Computed values

Compound, Symmetry, System, Theory, Remark, Result, measured
YPt3As, I4mm, "Pt-site Ag (8-fold site), substitution level 1/15", r²SCAN, -, average DOS within approximately ±0.4 eV of the Fermi level 0.439 states/eV per atom, -
ordered CdS0.4Se0.6, R3m, "(11-20)-oriented surface, slab thickness = 6.3 Å", HISS, -, valence band maximum below the vacuum level 6.57 eV, -
La8As4PSe3, R-3m, "La-site Y (next to 3 As and 3 Se), substitution level 1/16", PBEsol, -, average DOS within approximately ±0.4 eV of the Fermi level 0.349 states/eV per atom, -
PdCuAg3Au3, C2, -, PET-OMAD-S (machine-learned potential), -, mixing enthalpy with respect to I4/mmm PdCuAu6 and I4/mmm PdCuAg6 -29.05 meV atom⁻¹, -
La4YSn3, I4/mcm, "(100)-oriented surface, slab thickness = 12.4 Å", r²SCAN, -, electron work function 3.14 eV, -
Nb14MoIn, P4/mmm, "Nb-site vanadium (site 2 of 5), substitution level 1/28", PBEsol, -, average DOS within approximately ±0.4 eV of the Fermi level 1.079 states/eV per atom, -
Hf2TiCrC4, C2/m, -, r²SCAN, without LO-TO splitting, ω_max(Γ) 710 cm⁻¹, -
SrCa2Al, -, "(110)-oriented film, thickness t ≈ 8 Å (ordered-cell indices)", r²SCAN, -, average DOS within approximately ±0.2 eV of the Fermi level 0.830 states/eV per atom, -
Co4ZnGa3, R-3m, "(10-10) surface, 4.6 Å film", PBEsol, -, nearest-neighbor distance averaged over all atoms 2.341 angstrom; extent of the slab's atomic coordinates along the surface normal 4.955 angstrom; minimum interatomic distance 2.273 angstrom, -
CoAgCu2, R3m, "(11-20)-oriented surface, slab thickness = 6.5 Å", HSE06, -, average DOS within approximately ±0.2 eV of the Fermi level 0.253 states/eV per atom; spin polarization around the Fermi energy -9.44 %; largest local magnetic moment (spin contribution) 2.072 μ_B, -
Ni6Zn2C, Fm-3m, "Zn-site Ag, substitution level 1/8", PBEsol, -, ΔE_sub 1.57 eV, -
AgCu7, P2/m, "Cu-site Li (site 5 of 5), substitution level 1/28", PBEsol, -, ΔE_sub -0.25 eV, -
Y4SnTe4, C2/m, "Y-site Cd (next to 1 Sn and 5 Te), Cd doping level: 12.5%", r²SCAN, -, average DOS within approximately ±0.4 eV of the Fermi level 0.231 states/eV per atom, -
KSnFI2, P21/m, "2D sheet, number of layers: 1", HSE06+D3, -, valence band maximum below the vacuum level 6.00 eV, -
CaNi4Ge6, I-42m, "(001)-oriented surface, slab thickness = 4.4 Å", r²SCAN+rVV10, -, electron work function 4.57 eV, -
antiperovskite Sr3SnO, Pm-3m, "Lu substituting for Sr, 8.33% Lu", r²SCAN, -, computed HOMO-LUMO gap 0.000 eV, -
BaSr2TaN3, Amm2, -, PBEsol, doubtful, hole conductivity effective mass (directional harmonic mean) 1.165 m₀, -
IrRhAl2, Fm-3m, "(110)-oriented surface, slab thickness = 6.3 Å", MACE-MPA-0 (machine-learned potential), -, surface energy per unit area 1.94 J/m², -
MgAg2SiTe4, I-42m, "(100)-oriented surface, slab thickness = 6.3 Å", PBEsol, "doubtful: the cells may differ in a second way, such as a distortion that only some of them made, so their differences needn't come from the stated change", electron affinity 3.61 eV, -
Y3ZnGa3Ge2, P31m, "neutral Ge vacancy, 27-atom cell", HSE06, -, average DOS within approximately ±0.4 eV of the Fermi level 0.337 states/eV per atom, -
MnPt7Si2, I4/mmm, -, r²SCAN, not the ground state, volume per atom 15.3 A^3/atom, -
Sc2ZrN3, Immm, "(001)-oriented surface, slab thickness = 9.5 Å", MS-B86bl, -, average DOS within approximately ±0.2 eV of the Fermi level 0.300 states/eV per atom, -
InGa6Sb7, P1, "neutral Sb vacancy (site 1 of 7), 28-atom cell, from the pure elements", r²SCAN+D4, -, energy of formation 2.94 eV, -
Ba5Nb4O15, P-3m1, "Ba-site Sc (site 3 of 3), substitution level 1/5", HSE06, -, computed maximum bandgap in the neighbourhood of the Fermi energy 3.526 eV; computed HOMO-LUMO gap 0.000 eV, "undoped Ba5Nb4O15 (layered perovskite, P-3m1): band gap 3.85 eV"
InZnVF6, P312, "(11-20)-oriented surface, slab thickness = 5.3 Å", PBEsol+U, -, largest local magnetic moment (spin contribution) 1.876 μ_B, -
ordered CsAl0.5Ga0.5C2O6, P-1, -, r²SCAN, -, volume per atom 13.4 A^3/atom, -
Nb3Ru, -, "(010)-oriented film, around 9 Å thick, {110} surface in the parent cubic setting, substitutional Ta on the outermost Nb sites", HSE06, -, electron work function 4.66 eV, -
TiPtAu7, Imm2, -, HISS, -, average DOS within approximately ±0.4 eV of the Fermi level 0.415 states/eV per atom, -
Cu2SnTeS2, Cc, -, SevenNet-0 (machine-learned potential), -, volume per atom 23.2 A^3/atom, -
V2AuS4, Imm2, "neutral S vacancy defect (4-fold site), 35-atom simulation cell, with respect to the elemental phases", r²SCAN, doubtful, energy of formation 1.90 eV, -
zinc-blende magnesium selenide, F-43m, "Mg-site Cr, Cr doping level: 3.7%", HSE06, "doubtful: differences from other cells or methods may come from unequal k-meshes, smearings or other settings", computed maximum bandgap in the neighbourhood of the Fermi energy 2.047 eV; computed HOMO-LUMO gap 2.047 eV, "undoped MgSe (zinc blende, F-43m): band gap 4.05 eV (300 K)"
Cr2Se3, P-31c, "Ti substituting for Cr (site 2 of 3), 1 in 16", HSE06, -, total spin magnetic moment of the cell 46 μ_B; largest local magnetic moment (spin contribution) 3.248 μ_B, -